Calculated properties

r2SCAN+rVV10 gives GaF3(10-11) with a Pd4Se(100) overlayer a shortest distance across of 2.13 Å and an interface dipole of -3.32 eV.
r2SCAN+rVV10 predicts that Fm-3m Au(111) on F-43m CuI(111)A, fit 3 has a shortest distance across of 2.61 Å and an interface dipole of 0.585 eV.
r2SCAN+rVV10 gives rhombohedral Al2O3(0001) with a SrMg(110) overlayer a shortest distance across of 2.47 Å and an interface dipole of 0.199 eV.
r2SCAN+rVV10 gives R-3m PtCoO2(11-20) on R-3m CuAlO2(11-20), fit 2 a shortest distance across of 1.87 Å and an interface dipole of 0.594 eV.
r2SCAN+rVV10 predicts that InF3(01-12) with a Pd4Se(100) overlayer has a shortest distance across of 2.20 Å and an interface dipole of -0.621 eV.
r2SCAN+rVV10 predicts that cubic C(100) with a SrTiO3(100) overlayer has a shortest distance across of 1.41 Å.
r2SCAN+rVV10 predicts that AlGaN2(010) [wurtzite (10-10)] with a Ta(100) overlayer has a shortest distance across of 2.14 Å and an interface dipole of 0.152 eV.
r2SCAN+rVV10 predicts that KBr(100) with a PtGe2(010) overlayer has a shortest distance across of 3.09 Å and an interface dipole of 0.968 eV.
r2SCAN+rVV10 gives Im-3m Fe(100) on Pnma SrSnO3(010) a shortest distance across of 1.96 Å and an interface dipole of 0.0784 eV.
r2SCAN+rVV10 predicts that SnF4(001) with an YP(100) overlayer has a shortest distance across of 2.24 Å and an interface dipole of -2.90 eV.
r2SCAN+rVV10 predicts that SrHfO3(101) with an Ir(100) overlayer has a shortest distance across of 2.09 Å and an interface dipole of 1.65 eV.
r2SCAN+rVV10 predicts that ScPO4(110) with a Ru(10-11) overlayer has a shortest distance across of 2.10 Å and an interface dipole of 0.220 eV.
r2SCAN+rVV10 predicts that RbHgF3(100) with a VTc(100) overlayer has a shortest distance across of 1.81 Å and an interface dipole of -0.351 eV.
r2SCAN+rVV10 predicts that Fm-3m TiN(100) on Fm-3m Ar(100) has a shortest distance across of 3.43 Å and an interface dipole of 0.243 eV.
r2SCAN+rVV10 predicts that Pmmn Cu3Sn(100) on Fm-3m Li2Te(111) has a shortest distance across of 2.65 Å and an interface dipole of 1.07 eV.
r2SCAN+rVV10 gives P42/mnm MoO2(100) on Pm-3m SrTiO3(100) a shortest distance across of 1.79 Å and an interface dipole of 1.25 eV.
r2SCAN+rVV10 predicts that BiAlO3(11-20) with a CuCl(110) overlayer has a shortest distance across of 1.85 Å.
r2SCAN+rVV10 gives SrS(100) with a TiO(20-1) overlayer a shortest distance across of 2.67 Å and an interface dipole of 0.111 eV.
r2SCAN+rVV10 gives AlN(10-10) with a Ti(0001) overlayer a shortest distance across of 1.98 Å and an interface dipole of 0.910 eV.
r2SCAN+rVV10 predicts that CdF2(111) with a Ru7B3(0001) overlayer has a shortest distance across of 2.11 Å and an interface dipole of -0.0341 eV.
r2SCAN+rVV10 predicts that BaZrO3(100) with a NbIr3(100) overlayer has a shortest distance across of 2.11 Å and an interface dipole of 2.08 eV.
r2SCAN+rVV10 gives F-43m GaN(110) on I-42d SiO2(101) a shortest distance across of 1.70 Å.
r2SCAN+rVV10 gives Li3Sb(110) with a PrPt2(110) overlayer, fit 3 a shortest distance across of 2.59 Å and an interface dipole of -0.906 eV.
r2SCAN+rVV10 predicts that NaI(100) with an Ag(100) overlayer has a shortest distance across of 3.08 Å and an interface dipole of 0.954 eV.
r2SCAN+rVV10 gives NaF(100) with a hexagonal La(0001) overlayer a shortest distance across of 2.64 Å and an interface dipole of 2.03 eV.
r2SCAN+rVV10 predicts that P63/mmc Co(0001) on R-3m NaN3(01-12) has a shortest distance across of 2.15 Å and an interface dipole of 2.00 eV.
r2SCAN+rVV10 gives InN(11-20) with a Ni3S2(01-12) overlayer a shortest distance across of 1.83 Å and an interface dipole of 0.350 eV.